Simulation summary

Crystal  Symmetry  System  Method  Third- to second-order force ratio F_3/F_2 in percent at classical thermal displacements  Percent 4-phonon contribution to τ⁻¹ of heat-carrying phonons  Coherence contribution to lattice thermal conductivity in percent
PbZrO4  I41md  evaluated at temperature T = 300 K  r2SCAN  16  6  5